First-principles data

C₁₀H₈AgN₃O₂ (P2/c) by r2SCAN+rVV10 → elastic tensor component C44 3.4 GPa, elastic tensor component C55 12.0 GPa, elastic tensor component C66 3.0 GPa, elastic tensor component C15 0.0 GPa, elastic tensor component C25 3.4 GPa, elastic tensor component C35 34.8 GPa
Ca₂PtIrN₂ (Pmmm) by r2SCAN → elastic tensor component C11 460 GPa, elastic tensor component C12 73.7 GPa, elastic tensor component C13 40.7 GPa, elastic tensor component C22 370 GPa, elastic tensor component C23 53.5 GPa, elastic tensor component C33 123 GPa
Ti2CuAl3 (R-3m) by r2SCAN → elastic tensor component C11 252 GPa, elastic tensor component C12 57.3 GPa, elastic tensor component C13 63.9 GPa, elastic tensor component C33 271 GPa, elastic tensor component C44 87.4 GPa, elastic tensor component C14 -7.3 GPa
Sr2ScAlS5 (Cmc21) by r2SCAN → elastic tensor component C11 124 GPa, elastic tensor component C12 29.5 GPa, elastic tensor component C13 30.9 GPa, elastic tensor component C22 72.8 GPa, elastic tensor component C23 41.3 GPa, elastic tensor component C33 71.6 GPa
Ti₂FeGa (P4/mmm) by r2SCAN → elastic tensor component C11 205 GPa, elastic tensor component C12 89.6 GPa, elastic tensor component C13 101 GPa, elastic tensor component C33 186 GPa, elastic tensor component C44 83.2 GPa, elastic tensor component C66 75.2 GPa
La(SeO₃)F (P2₁/c) by r2SCAN → elastic tensor component C44 34.0 GPa, elastic tensor component C55 24.6 GPa, elastic tensor component C66 14.1 GPa, elastic tensor component C15 -3.6 GPa, elastic tensor component C25 -10.3 GPa, elastic tensor component C35 -7.4 GPa
Ca2InGe (P21/m) by r2SCAN → elastic tensor component C46 2.1 GPa
MoNi₁₂Zn₃ (P4/mmm) by r2SCAN → elastic tensor component C11 280 GPa, elastic tensor component C12 170 GPa, elastic tensor component C13 173 GPa, elastic tensor component C33 267 GPa, elastic tensor component C44 136 GPa, elastic tensor component C66 131 GPa